Calculated properties

crystal; space group; system; method; bulk modulus B0 [GPa]
Zn3SSe2; I-4m2; -; Stillinger-Weber (force field); 76
iron cobalt palladium boride FeCo2PdB4; Pm; -; PET-OMat-S (machine-learned potential); 265
ZrHfO3Te; Pmm2; -; DFT-PBEsol; 40
In2Ag2SeTe3; Pm; Pm-ordered, unlike-pair fraction 58%; PET-MAD-S 1.6 (machine-learned potential); 41
MnFeCo6; Fm-3m; -; MEAM (force field); 202
Cu2SnAg; P-6m2; -; PET-OMat-S (machine-learned potential); 81
intermetallic Ni2ZnCu; Fm-3m; -; DFT-PBEsol; 184
LaYAlScO6; R3; -; MACE-MPA-0 (machine-learned potential); 122